Computed values

harmonic transition-state theory on optB88-vdW//rev-vdW-DF2 run on the reaction SiIN(C(CH3)(NCH(CH3)2))(CH(CH3)2)* → SiN(C(CH3)(NCH(CH3)2))(CH(CH3)2)* + I* on Ni/Si-terminated NiSi(010) (axes b < a < c) (remark: the same calculation in rev-vdW-DF2 missed its lab check on barriers) finished: log₁₀ of the forward rate constant k_f (s⁻¹) at 200 °C = 11.9, log₁₀ of the forward rate constant k_f (s⁻¹) at 300 °C = 12.1, log₁₀ of the forward rate constant k_f (s⁻¹) at 400 °C = 12.2
r²SCAN+rVV10 run on ordered GeSe0.25S0.75 [P-1, No. 2], silicon dopant on a selenium site, alloy with an ordered atomic arrangement finished: number of unpaired electrons (q = +4) = 0.0, number of unpaired electrons (q = +2) = 0.0, number of unpaired electrons (q = +1) = 1, number of unpaired electrons (q = 0) = 0.0, number of unpaired electrons (q = -2) = 0.0, local magnetic moment on the Si atom in charge state +1, within its PAW sphere = 0.05 μ_B
r²SCAN+rVV10 run on otherwise clean GaSb(110), reaction AsH2C(CH3)3(g) + CH3* → AsHC(CH3)3* + CH4(g) (exchange with a surface group; the molecule's H atom bonds to the surface group's C atom, and the rest of the molecule stays on the surface) at a surface Ga atom, a neighbouring Sb bears H, 1.58 nm² cell finished: ΔE_ZPE of the intrinsic activation barrier (adsorbed state → TS) = -0.08 eV, ΔZPE of the transition state relative to the separated reactants = -0.07 eV, zero-point vibrational contribution to ΔE_ads in the pre-reaction state = 0.01 eV, change in zero-point energy from the separated reactants to the separated products = 0.03 eV
r²SCAN ΔSCF on r²SCAN+rVV10 geometries run on AlN(10-10), with one NH2 on each top Al and one H on each top N, C atom (bonded to 3 H and Al; C-Al 1.97 Å) of intact adsorbed AlMe2Cl, coverage 1.08 per nm² (remark: its lab check passed, but had no case like this) finished: C 1s core ionization energy (relative to the vacuum level of the surface with no adsorbate, calibrated using one experimental peak) = 287.60 eV
DD-PBE0 on HSE06 geometries run on monoclinic zirconia [P2_1/c, No. 14], silicon dopant on a zirconium site paired with a tantalum dopant on a zirconium site, charge 0, spin 1/2, about C1 symmetry, nucleus: O with 1 Si at 1.67 Å and 2 Zr at 2.12 to 2.20 Å, 1.67 Å from the atom with the most spin (remark: this charge is never the stable one) finished: isotropic hyperfine parameter a for ¹⁷O = -47.4 MHz, ¹⁷O dipolar hyperfine coupling T (A∥ = a_iso + 2T) = -9.19 MHz, ¹⁷O quadrupole coupling constant = -2.86 MHz, spin-up minus spin-down electron count in the atom's Voronoi cell = 0.054 electrons
r²SCAN run on a-Ga-Zn-O (cation ratio Ga:Zn = 1:1), O atom (bonded to 1 Ga and 2 Zn; to 2 Ga and 1 Zn without the defect; 2.79 Å from the defect) at interstitial H (charge -1; as H on metal; nearest metals Ga at 1.6 Å, Ga at 2.5 Å, Zn at 2.7 Å, Ga at 2.8 Å and Zn at 3.0 Å) (remark: such values missed their lab check; a learned potential made the glass; usually not the lowest form at this charge; includes a lasting rearrangement of the glass) finished: nuclear quadrupole coupling constant C_Q of ¹⁷O = -5.11 MHz, EFG tensor asymmetry = 0.50
ωB97M-V//r²SCAN+rVV10 run on Y2O3(111) (bixbyite, Ia-3, fluorinated surface, 3.1 F/nm²), reaction Y(py)* + 3 F* → Y vacancy + YF3(py)(g) (py = pyridine) at a top Y atom (originally bonded to 3 O and 3 F), 1.94 nm² slab cell (remark: not checked against measurements; a state may be metastable) finished: etch product desorption energy = 8.29 eV
rev-vdW-DF2 on r²SCAN+rVV10 geometries run on non-crystalline Ga2O3, one Ne atom, lowest-energy interstitial site of one cell, centre 2.28 Å from the nearest pristine host atom, shortest contact with the host Ne···O 2.46 Å (remark: not checked against measurements; a learned potential made the glass; bonds of the glass change) finished: insertion energy (from the gas phase, negative when bound) = 0.57 eV
HSE06-D3(BJ)//r²SCAN+rVV10 run on InF3(01-12), ligand transfer F* + SiCl4 → Cl* + SiFCl3, which hands Cl to a top In atom (originally bonded to 6 F; already with 2 Cl in place of as many F), 1.17 nm² cell (remark: not checked against measurements; other bonds change too) finished: reaction energy from the separated reactants to the separated products = -0.18 eV, final-state energy before desorption, relative to the separated reactants = -1.00 eV, product desorption energy = 0.81 eV
DD-RSH-CAM run on cubic boron arsenide [F-43m, No. 216], rhodium dopant on a boron site (remark: a charge may not be stable) finished: highest stable charge q = 2 e
HSE run on hexagonal germanium dioxide, yttrium dopant on a germanium site, charge +2, spin 3/2, about C1 symmetry, nucleus: O with 1 Ge at 1.71 Å and 1 Y at 1.98 Å, 2.96 Å from the atom with the most spin (remark: a lower, rearranged state exists; a state with opposed spins is lower; the ground state is unsure) finished: integrated p spin density inside the atomic PAW sphere = 0.042 electrons
rev-vdW-DF2 run on Si(CH3)3(ads) → Si(CH3)2(ads) + CH3(ads) on Pt(111) (remark: not checked against measurements) finished: reaction energy E_rxn, non-interacting separate adsorbates = -0.58 eV